DFT results

With PBEsol, we obtain for CoCdSi2As2 in R3m an E_form of 0.07 eV per atom. Calculations on Sb2Se2Te in R-3m (uniaxially strained by -1.5% along [1-100], zero transverse strain) with PBE+D3(BJ) yield an average nearest-neighbor distance of 2.861 angstrom, a shortest center-to-vertex distance in the Te coordination polyhedron of 3.119 angstrom and a maximum first-shell Te–neighbour separation r_max of 3.123 angstrom. Calculations on GeBiSb3Te7 in P3m1 with HSE06@PBE (remark: doubtful: the step to a band edge, which was taken from another method's bands, may not hold here) yield a calculated E_gap of 0.35 eV. With PBEsol, we obtain for diplatinum silicide in P63/mmc (at 16 GPa) an electronic DOS in a window of about ±0.2 eV centered on the Fermi energy of 0.481 states/eV per atom.